DFT results

low-density a-InGaZnO4 (ρ = 5.53 g/cm³), Zn atom (bonded to 5 O at 1.92 to 2.33 Å), quenched structure 2, no defects / HSE06 on r2SCAN geometries (remark: such values missed their lab check; a learned potential made the glass) / quadrupole coupling C_Q of ⁶⁷Zn: 18.1 MHz
reaction Al(CH3CH(CH2)CH3)(EtCp)* → Al(EtCp)* + CH3CH(CH2)CH3* on Al/Ir-terminated IrAl(110) / harmonic transition-state theory on optB88-vdW//rev-vdW-DF2 (remark: the same calculation in rev-vdW-DF2 missed its lab check on barriers; a much lower path may exist) / log10 of the forward rate constant in s⁻¹ (200 °C): -0.9 / log10 of the forward rate constant in s⁻¹ (300 °C): 1.8 / log10 of the forward rate constant in s⁻¹ (400 °C): 3.6 / log10 of the backward rate constant in s⁻¹ (300 °C, per site at unit coverages): 1.1
OH-terminated amorphous Al2O3 (7.2 OH nm⁻²), reaction C4H10O3P* + H2 → BuPO3H2 + H* at a full inhibitor layer of butylphosphonic acid (bound by BuPO3H2 + OH* → PC4H10O3* + H2O; 5.4 per nm²), lateral cell area: 1.11 nm² / HSE06-D3(BJ)//r2SCAN+rVV10 (remark: r2SCAN+rVV10 missed its lab check on layers' densities and losses; a higher saddle may lie on the way; one patch of a glass that a learned potential made; the reference surface relaxed to a lower form; the slab has a lower form) / activation barrier (from the adsorbed state): 1.93 eV / transition-state energy (relative to the separated reactants): 1.83 eV
zinc-blende GeSi, point defect Ga_Si, ordered approximant, net defect charge -1 e, e-ph scattering omitted / HSE06 (partly with r2SCAN force constants) + T-matrix and Boltzmann transport (remark: the same calculation in r2SCAN missed its lab check on dopants that give free carriers; the real, disordered material conducts heat much less well) / threshold defect concentration (lowering the lattice thermal conductivity at 300 K by 10%): 8.1e+18 cm⁻³ / threshold defect concentration (lowering the lattice thermal conductivity at 300 K by 50%): 1.5e+20 cm⁻³
monoanion [Ga(C3H2O4)2(H2O)2]⁻ in water solution, octahedral, singlet, ligand bound by 4 carboxyl O; ligand, in any protonation state: malonate / ωB97M-V/SMD//B3LYP-D4 with no outer waters / intrinsic atomic orbital charge on Ga: 1.28 e / mean intrinsic atomic orbital charge per malonate ligand: -1.35 e / mean intrinsic atomic orbital charge per water ligand: 0.21 e / intrinsic atomic orbital charge on the most positive H: 0.442 e
amorphous SiO2 surface with 4.1 OH groups per nm², band of the O-H stretch of OH bonded to Si (2 modes per cell) at the reacting site before the step O-H* + SiMe3Cl → O-SiMe2Cl* + CH4, lateral cell size 1.5 nm² / rev-vdW-DF2 (remark: one small patch, and a learned potential made the glass) / mean length of the stretching bonds: 0.970 Å
polar o-HfO2 with 3.12% of the cations replaced by Ba and 1.56% of the O sites left vacant as compensation, (001)-oriented film, ε = -2% (biaxial), one Hf31BaO63 special quasirandom structure, monodomain, x1 along the long cell axis, x3 along P referenced to fluorite / r2SCAN (remark: not checked against measurements) / elastic constant C44: 98 GPa / elastic constant C55: 98 GPa / elastic constant C66: 140 GPa
clean Ru(0001) surface, reaction RuO4 → RuO3* + O* at a full inhibitor layer of HCOOH (bound by HCOOH → CHO2* + ½ H2; 7.6 per nm²), less one molecule per cell,, A = 1.57 nm², P = 10 Pa / transition-state theory on r2SCAN+rVV10 (remark: not checked against measurements; its electronic state is in doubt; the inhibitors move aside, over an unknown barrier; the product can fall back, so it assumes a further step that takes 1 s; with estimated vibrations) / log10 of the net rate per site in s⁻¹, ignoring competing reactions (150 °C): -3.1 / log10 of the net rate per site in s⁻¹, ignoring competing reactions (250 °C): -2.4 / log10 of the net rate per site in s⁻¹, ignoring competing reactions (350 °C): -1.9
one Mn atom on free-standing monolayer 1H-WSe2 with O in place of one Se of the upper face / RPBE on r2SCAN+rVV10 geometries (remark: the same calculation in r2SCAN+rVV10 missed its lab check) / binding energy (at its deepest site, against the free atom, positive if bound): 0.43 eV / energy relative to the free atom (at the transition state for passing through): 1.28 eV / energy relative to an adatom on the pristine sheet (at its deepest site): -0.52 eV / energy relative to an adatom on the pristine sheet (at the transition state for passing through): 1.20 eV
free-standing slab model of the (011) surface of polar orthorhombic Pmn2_1 HfO2 containing 5 cation layers, indexed on a 3.4 × 5.1 × 3.8 Å cell, in-plane lattice relaxed, with areas as cut, bare, faces named by its polarization as cut / one-shot HSE06 on r2SCAN+rVV10 orbitals and geometries (remark: not checked against measurements; the film left that phase as it relaxed, and what it became depends on the search; the k-mesh can miss a band edge) / ionisation energy (polarization's positive face): 7.66 eV / ionisation energy (polarization's negative face): 7.66 eV / electron affinity (polarization's positive face): 2.25 eV / electron affinity (polarization's negative face): 2.25 eV / calculated band gap (counting any surface states): 5.41 eV
gas-phase dissociative ionization e⁻ + ZnEt(NMe2) → Zn(NMe2) + C2H5⁺ + 2 e⁻ / CCSD(T)//ωB97X-D3(BJ) (remark: not checked against measurements) / thermochemical threshold energy at 0 K: 11.20 eV
Si–O bond cleavage in Si(OSiH3)2(OH)-OSiH3 (SiO2 cluster model) by HO2⁻ in aqueous solution with the anion's O–O bond left intact, with 3 extra explicit water molecules and 1 M etchant, via an associative route / ωB97M-V/C-PCM//B3LYP-D4 (remark: this method missed its lab check) / Gibbs energy barrier at 25 °C (largest rise from the reactants or any minimum reached first): 61.0 kJ/mol / log10 of the Eyring rate per bond in s⁻¹ (25 °C, 1 mol/L of etchant): 2.1